Calculated properties

RPBE + Boltzmann transport gives ScRu3C (Pm-3m, cubic) (remark: the same calculation in r2SCAN missed its lab check) a resistivity due to electron-phonon scattering at 295 K of 19.2 μΩ cm, a resistivity due to electron-phonon scattering at 373 K of 24.9 μΩ cm and a resistivity due to electron-phonon scattering at 673 K of 45.8 μΩ cm.
r²SCAN+SOC + Boltzmann transport predicts that Al5Mo (R-3c, rhombohedral) (remark: the same calculation in r2SCAN missed its lab check) has a phonon-limited electrical resistivity along a at 295 K of 20.1 μΩ cm, an electron-phonon resistivity at 295 K along [001] of 20.0 μΩ cm and an orientationally averaged phonon-limited resistivity at 295 K of 20.1 μΩ cm.
r²SCAN+SOC + Boltzmann transport gives SrCu2Si2 (I4/mmm, tetragonal) (remark: the same calculation in r2SCAN missed its lab check) a phonon-limited electrical resistivity along a at 295 K of 11.6 μΩ cm, an electron-phonon resistivity at 295 K along [001] of 7.68 μΩ cm and an orientationally averaged phonon-limited resistivity at 295 K of 9.93 μΩ cm.
r²SCAN + Boltzmann transport with electron-phonon scattering gives fluorite-type scandium dihydride (Fm-3m, cubic) (remark: this method missed its lab check) a resistivity due to electron-phonon scattering at 295 K of 14.7 μΩ cm and an electron mean free path λ at 295 K, from the ρλ product and the phonon-limited resistivity of 8.62 nm.
r²SCAN + Boltzmann transport with electron-phonon scattering gives Pd2In3 (P-3m1, trigonal) (remark: this method missed its lab check) a phonon-limited electrical resistivity along a at 295 K of 7.69 μΩ cm, an electron-phonon resistivity at 295 K along [001] of 11.8 μΩ cm, a phonon-limited resistivity 3/Tr(σ) at 295 K of 8.69 μΩ cm and an electron mean free path λ at 295 K, from the ρλ product and the phonon-limited resistivity of 17.0 nm.
PBEsol + Boltzmann transport with electron-phonon scattering gives L12 Pd3Pb (remark: the same calculation in r2SCAN missed its lab check) a resistivity due to electron-phonon scattering at 295 K of 32.9 μΩ cm and an electron mean free path λ at 295 K, from the ρλ product and the phonon-limited resistivity of 21.4 nm.
PBEsol + Boltzmann transport gives Re2C (P6_3/mmc, hexagonal) (remark: the same calculation in r2SCAN missed its lab check) a phonon-limited electrical resistivity along a at 295 K of 10.3 μΩ cm, an electron-phonon resistivity at 295 K along [001] of 3.97 μΩ cm and an orientationally averaged phonon-limited resistivity at 295 K of 6.73 μΩ cm.
RPBE + Boltzmann transport predicts that B2 LiAg (remark: the same calculation in r2SCAN missed its lab check) has a resistivity due to electron-phonon scattering at 295 K of 7.34 μΩ cm, a resistivity due to electron-phonon scattering at 373 K of 9.45 μΩ cm and a resistivity due to electron-phonon scattering at 673 K of 17.5 μΩ cm.
PBEsol + Boltzmann transport with electron-phonon scattering predicts that L12 Cu3Au (Pm-3m, cubic) (remark: the same calculation in r2SCAN missed its lab check) has a resistivity due to electron-phonon scattering at 295 K of 3.13 μΩ cm and an electron mean free path λ at 295 K, from the ρλ product and the phonon-limited resistivity of 30.4 nm.
PBEsol + Boltzmann transport predicts that titanium monoboride (Pnma, orthorhombic) (remark: the same calculation in r2SCAN missed its lab check) has a phonon-limited electrical resistivity along a at 295 K of 23.1 μΩ cm, a b-axis phonon-limited resistivity at 295 K of 9.24 μΩ cm, an electron-phonon resistivity at 295 K along [001] of 20.4 μΩ cm and an orientationally averaged phonon-limited resistivity at 295 K of 15.0 μΩ cm.
RPBE + Boltzmann transport with electron-phonon scattering predicts that Ni2ZrAl (Fm-3m, cubic) (remark: the same calculation in r2SCAN missed its lab check; the lattice has imaginary phonons at 295 K in one or more functionals) has a resistivity due to electron-phonon scattering at 295 K of 59.2 μΩ cm and an electron mean free path λ at 295 K, from the ρλ product and the phonon-limited resistivity of 1.64 nm.
r²SCAN + Boltzmann transport with electron-phonon scattering gives rock-salt tin monophosphide (remark: this method missed its lab check) a resistivity due to electron-phonon scattering at 295 K of 9.08 μΩ cm and an electron mean free path λ at 295 K, from the ρλ product and the phonon-limited resistivity of 10.1 nm.
r²SCAN+SOC + Boltzmann transport gives dizirconium silicide (I4/mcm, tetragonal) (remark: the same calculation in r2SCAN missed its lab check) a phonon-limited electrical resistivity along a at 295 K of 30.9 μΩ cm, an electron-phonon resistivity at 295 K along [001] of 12.0 μΩ cm and an orientationally averaged phonon-limited resistivity at 295 K of 20.2 μΩ cm.
r²SCAN + Boltzmann transport with electron-phonon scattering gives rock-salt zirconium carbide (remark: this method missed its lab check) a resistivity due to electron-phonon scattering at 295 K of 17.9 μΩ cm and an electron mean free path λ at 295 K, from the ρλ product and the phonon-limited resistivity of 18.1 nm.
RPBE + Boltzmann transport with electron-phonon scattering gives L12 ScIr3 (Pm-3m) (remark: the same calculation in r2SCAN missed its lab check) a resistivity due to electron-phonon scattering at 295 K of 23.1 μΩ cm and an electron mean free path λ at 295 K, from the ρλ product and the phonon-limited resistivity of 2.73 nm.
RPBE + Boltzmann transport with electron-phonon scattering gives θ-TaN (P-6m2) (remark: the same calculation in r2SCAN missed its lab check) a phonon-limited electrical resistivity along a at 295 K of 28.6 μΩ cm, an electron-phonon resistivity at 295 K along [001] of 43.3 μΩ cm, a phonon-limited resistivity 3/Tr(σ) at 295 K of 32.2 μΩ cm and an electron mean free path λ at 295 K, from the ρλ product and the phonon-limited resistivity of 64.5 nm.
PBEsol + Boltzmann transport with electron-phonon scattering predicts that B2 RhAl (Pm-3m) (remark: the same calculation in r2SCAN missed its lab check) has a resistivity due to electron-phonon scattering at 295 K of 4.24 μΩ cm and an electron mean free path λ at 295 K, from the ρλ product and the phonon-limited resistivity of 39.9 nm.
PBEsol + Boltzmann transport predicts that Pd2Be (I4/mmm, tetragonal) (remark: the same calculation in r2SCAN missed its lab check) has a phonon-limited electrical resistivity along a at 295 K of 2.99 μΩ cm, an electron-phonon resistivity at 295 K along [001] of 5.23 μΩ cm and an orientationally averaged phonon-limited resistivity at 295 K of 3.49 μΩ cm.
r²SCAN + Boltzmann transport with electron-phonon scattering gives TaPd (P4/nmm, tetragonal) (remark: this method missed its lab check) a phonon-limited electrical resistivity along a at 295 K of 11.8 μΩ cm, an electron-phonon resistivity at 295 K along [001] of 24.9 μΩ cm, a phonon-limited resistivity 3/Tr(σ) at 295 K of 14.3 μΩ cm and an electron mean free path λ at 295 K, from the ρλ product and the phonon-limited resistivity of 8.39 nm.
r²SCAN + Boltzmann transport with electron-phonon scattering predicts that full-Heusler Ni2HfSn (Fm-3m) (remark: this method missed its lab check) has a resistivity due to electron-phonon scattering at 295 K of 37.4 μΩ cm and an electron mean free path λ at 295 K, from the ρλ product and the phonon-limited resistivity of 3.64 nm.
PBEsol + Boltzmann transport predicts that B2 PdCu (remark: the same calculation in r2SCAN missed its lab check) has a resistivity due to electron-phonon scattering at 295 K of 4.41 μΩ cm, a resistivity due to electron-phonon scattering at 373 K of 5.33 μΩ cm and a resistivity due to electron-phonon scattering at 673 K of 8.01 μΩ cm.
RPBE + Boltzmann transport gives diplatinum silicide (I4/mmm, tetragonal) (remark: the same calculation in r2SCAN missed its lab check) a phonon-limited electrical resistivity along a at 295 K of 5.23 μΩ cm, an electron-phonon resistivity at 295 K along [001] of 3.76 μΩ cm and an orientationally averaged phonon-limited resistivity at 295 K of 4.63 μΩ cm.
RPBE + Boltzmann transport predicts that TaPd2 (Immm, orthorhombic) (remark: the same calculation in r2SCAN missed its lab check) has a phonon-limited electrical resistivity along a at 295 K of 13.9 μΩ cm, a b-axis phonon-limited resistivity at 295 K of 12.7 μΩ cm, an electron-phonon resistivity at 295 K along [001] of 30.8 μΩ cm and an orientationally averaged phonon-limited resistivity at 295 K of 16.4 μΩ cm.
RPBE + Boltzmann transport with electron-phonon scattering predicts that LuPtP (P-6m2, hexagonal) (remark: the same calculation in r2SCAN missed its lab check; the lattice has imaginary phonons at 295 K in one or more functionals) has a phonon-limited electrical resistivity along a at 295 K of 36.1 μΩ cm, an electron-phonon resistivity at 295 K along [001] of 30.3 μΩ cm, a phonon-limited resistivity 3/Tr(σ) at 295 K of 34.0 μΩ cm and an electron mean free path λ at 295 K, from the ρλ product and the phonon-limited resistivity of 4.94 nm.
PBEsol + Boltzmann transport with electron-phonon scattering predicts that rock-salt LaSb (Fm-3m) (remark: the same calculation in r2SCAN missed its lab check; without dispersion, so weakly bound layers or chains may lie too far apart) has a resistivity due to electron-phonon scattering at 295 K of 41.5 μΩ cm and an electron mean free path λ at 295 K, from the ρλ product and the phonon-limited resistivity of 22.9 nm.
RPBE + Boltzmann transport with electron-phonon scattering predicts that TlS (R-3m) (remark: the same calculation in r2SCAN missed its lab check; without dispersion, so weakly bound layers or chains may lie too far apart; it has a gap, or nearly one, in some functional, so may be no metal; may not be converged) has a phonon-limited electrical resistivity along a at 295 K of 866 μΩ cm, an electron-phonon resistivity at 295 K along [001] of 241 μΩ cm, a phonon-limited resistivity 3/Tr(σ) at 295 K of 464 μΩ cm and an electron mean free path λ at 295 K, from the ρλ product and the phonon-limited resistivity of 8.93 nm.
r²SCAN + Boltzmann transport with electron-phonon scattering gives RuSn2 (I4/mcm, tetragonal) (remark: this method missed its lab check) a phonon-limited electrical resistivity along a at 295 K of 17.8 μΩ cm, an electron-phonon resistivity at 295 K along [001] of 34.0 μΩ cm, a phonon-limited resistivity 3/Tr(σ) at 295 K of 21.2 μΩ cm and an electron mean free path λ at 295 K, from the ρλ product and the phonon-limited resistivity of 5.06 nm.
r²SCAN + Boltzmann transport predicts that AuCu3-type YIn3 (Pm-3m) (remark: this method missed its lab check) has a resistivity due to electron-phonon scattering at 295 K of 13.3 μΩ cm, a resistivity due to electron-phonon scattering at 373 K of 16.7 μΩ cm and a resistivity due to electron-phonon scattering at 673 K of 29.4 μΩ cm.
RPBE + Boltzmann transport with electron-phonon scattering gives orthorhombic molybdenum monoboride (cell edges c, a, b in order of increasing length) (remark: the same calculation in r2SCAN missed its lab check) a phonon-limited electrical resistivity along a at 295 K of 17.3 μΩ cm, a b-axis phonon-limited resistivity at 295 K of 13.7 μΩ cm, an electron-phonon resistivity at 295 K along [001] of 11.7 μΩ cm, a phonon-limited resistivity 3/Tr(σ) at 295 K of 13.9 μΩ cm and an electron mean free path λ at 295 K, from the ρλ product and the phonon-limited resistivity of 5.28 nm.
RPBE + Boltzmann transport with electron-phonon scattering predicts that half-Heusler LiInSn (remark: the same calculation in r2SCAN missed its lab check) has a resistivity due to electron-phonon scattering at 295 K of 20.2 μΩ cm and an electron mean free path λ at 295 K, from the ρλ product and the phonon-limited resistivity of 35.8 nm.
PBEsol + Boltzmann transport with electron-phonon scattering gives Li2AgPb (F-43m) (remark: the same calculation in r2SCAN missed its lab check) a resistivity due to electron-phonon scattering at 295 K of 11.7 μΩ cm and an electron mean free path λ at 295 K, from the ρλ product and the phonon-limited resistivity of 10.8 nm.
PBEsol + Boltzmann transport with electron-phonon scattering gives Li2AuGa (F-43m) (remark: the same calculation in r2SCAN missed its lab check) a resistivity due to electron-phonon scattering at 295 K of 8.19 μΩ cm and an electron mean free path λ at 295 K, from the ρλ product and the phonon-limited resistivity of 10.8 nm.